{"compound": "Ti2Ru7", "space_group": "Fmmm", "system": "+1.5% uniaxial strain along [001], other dimensions held", "method": "HSE12s", "density of states within about 0.2 eV of the Fermi energy [states/eV per atom]": 0.803, "energy difference ΔE with respect to the unstrained lattice [meV per atom]": 3.684, "σ (uniaxial, tension positive) [GPa]": 5.375}